Computed values

KBeAs (potassium beryllium arsenide) [Pnma, No. 62] | r²SCAN | volume 24.4 Å³/atom
VMnRu4Si2 (vanadium manganese ruthenium silicide) [R-3m, No. 166] | r²SCAN | volume 12.8 Å³/atom